First-principles data

Ga1 Gd1 O12 Sc3 Y1 (P1) / HSE / calculated minimum direct band gap 5.22 eV
NaYZn(SO4)3 (R3c) / r²SCAN / magnetic moment 0.0 μB/atom
Al7 Cr7 Ge1 O48 Sb8 Tl1 (C2) / r²SCAN+U / average volume per atom 10 Å^3/atom
Ca1 Er3 Ir7 Si7 (P4/nmm) / r²SCAN (remark: 4f moments left out) / magnetic moment 0.0 μB/atom
AcI3 (P63/m) / r²SCAN / formation energy from the elements -1.9 eV atom⁻¹
(100) Ga1 In1 Te4 Tl2 surface (I-42m) / r²SCAN+rVV10 / surface energy γ 0.3 J/m^2
Zr30Ag5In12Ga (I422), (112) surface / GGA-PBEsol / surface energy γ 1.7 J/m^2
Hf1 O4 Sn1 (Amm2) / r²SCAN / magnetic moment 0.0 μB/atom
O5 Ti1 Tl2 (Pnma) / r²SCAN / magnetic moment 0.0 μB/atom
(110) Be1 Ga4 Ir6 Zn1 surface (P4mm) / r²SCAN / surface energy γ 1.8 J/m^2
Mo1 Se1 Te1 (P321), scheme: MBD-FI, parts: layers / the tool for HSE06 with many-body dispersion / exfoliation energy (HSE06, no vdW correction) -3.1 meV/Å^2
(11-21) Al1 Bi1 Te2 surface (P-3m1) / r²SCAN+rVV10 (remark: perhaps lowered by a distortion) / surface energy γ 0.2 J/m^2
Ag1 Ba2 O8 P2 (C2/m) / r²SCAN / ΔG_OH* 1.30 eV / O₂ evolution overvoltage 1.16 V / free energy change from *OH to *O 2.39 eV / unsigned offset of the step free energy ΔG(OH → O) from 1.6 eV 0.79 eV
B1 Ge2 Ni11 Te3 (Amm2) / r²SCAN / formation energy from the elements -0.1 eV atom⁻¹
SrTi3O7 (P21/m), (001) surface / r²SCAN / surface energy γ 1.0 J/m^2
Au1 Pd1 Se4 (C2/m), spin polarization neglected / r²SCAN+rVV10 / average volume per atom 20 Å^3/atom